Q: What does DD-RSH-CAM give for a v_{O} center in orthorhombic TiBaO3 (reduced coordinates (0.5, 0.24, 0.27), position 4e) (remark: further charges may be stable; By its imaginary polar vibration the perfect crystal would distort at 0 K, and these numbers are for the undistorted form)?
A: The classical barrier to nonradiative capture (hole capture at charge +1) is 1.25 eV and the emission peak if radiative (hole capture at charge +1) is 2.59 eV.

Q: What does DFT-r2SCAN give for Mn2NiPt8 (C2/m)?
A: The field gradient's asymmetry (Mn) is 0.12.

Q: What does r²SCAN shifted to the HSE06 gap give for TiCs2F7 (C2/c, no. 15)?
A: The direct absorption at 589 nm is 18 per μm.

Q: What does r²SCAN+U shifted to the HSE06 gap give for WPaFe2O8 (I-4m2, no. 119)?
A: The birefringence at 589 nm is 0.165.